Simulation summary

formula  space group  system  theory  result
W2Al  P-3m1  -  DFT-LDA  min. optical phonon freq. at Γ (imag. as negative) 155.4 cm⁻¹
GaBNAs  Pmc21  -  GGA-PBEsol  min. optical phonon freq. at Γ (imag. as negative) 91.83 cm⁻¹
Li2LaBiTe4  P2/m  keeping the Li2YBiTe4 lattice  GGA-PBEsol  min. optical phonon freq. at Γ (imag. as negative) 32.29 cm⁻¹; average ε∞ 13.07; long-wavelength index of refraction (isotropic average) 3.616
BeHF  I212121  -  GGA-PBEsol  min. optical phonon freq. at Γ (imag. as negative) 126.1 cm⁻¹; average ε∞ 2.162; long-wavelength index of refraction (isotropic average) 1.470
KAgZn3O4  Cm  (010)-plane biaxial strain: +2.4%, cell clamped out of plane  MACE-MPA-0 (machine-learned potential)  min. optical phonon freq. at Γ (imag. as negative) 41.34 cm⁻¹
CaTaIr2Al  I-4m2  -  GGA-PBEsol  min. optical phonon freq. at Γ (imag. as negative) 119.2 cm⁻¹; ρph(300 K) in the ab plane 44.70 micro-ohm cm; c-axis electron-phonon resistivity at 300 K 37.56 micro-ohm cm; e-ph coupling constant 0.456; electron mean free path λ (300 K) 3.840 nm
Hf2PS2  R-3m  -  r2SCAN+D3(BJ)  min. optical phonon freq. at Γ (imag. as negative) 77.63 cm⁻¹
MoAg2Cu  I4/mmm  -  MACE-MPA-0 (machine-learned potential)  min. optical phonon freq. at Γ (imag. as negative) 114.3 cm⁻¹
ordered Mg0.5Cd0.5Te  Pmc21  -  r²SCAN  min. optical phonon freq. at Γ (imag. as negative) 29.58 cm⁻¹; average lattice thermal conductivity at 300 K 4.963 W/m·K; directionally averaged lattice thermal conductivity at 300 K without isotope scattering 5.080 W/m·K
KZn2AlO4  I-42m  -  GGA-PBEsol  min. optical phonon freq. at Γ (imag. as negative) 128.8 cm⁻¹; average ε∞ 3.841; long-wavelength index of refraction (isotropic average) 1.960; optical birefringence (extraordinary minus ordinary) -0.080
LaMnSbO6  P312  -1% (10-10) biaxial strain  MACE-MPA-0 (machine-learned potential)  min. optical phonon freq. at Γ (imag. as negative) 110.2 cm⁻¹
Ga4AlN2Sb3  R3m  -  r²SCAN  min. optical phonon freq. at Γ (imag. as negative) 34.93 cm⁻¹